r²SCAN-D4//ωB97X-D3(BJ) run on the gas-phase ion-pair formation e⁻ + GaHMe → GaH⁺ + CH3⁻ + e⁻ (remark: not checked against measurements) finished: thermochemical onset at 0 K = 9.98 eV
CCSD(T)//ωB97X-D3(BJ) run on the gas-phase ion-pair formation e⁻ + SH(OEt) → S(OEt)⁺ + H⁻ + e⁻ (remark: not checked against measurements) finished: thermochemical onset at 0 K = 11.24 eV
r²SCAN-D4//ωB97X-D3(BJ) run on gas-phase dissociative electron attachment e⁻ + AcOnBu → nBu + OAc⁻, parent molecule: butyl acetate (remark: not checked against measurements) finished: thermochemical onset at 0 K = 0.40 eV
CCSD(T)//ωB97X-D3(BJ) run on ion-pair production in the gas phase (e + AgCl(PH3) → Ag(PH3)⁺ + Cl⁻ + e) (remark: not checked against measurements) finished: thermochemical onset at 0 K = 6.64 eV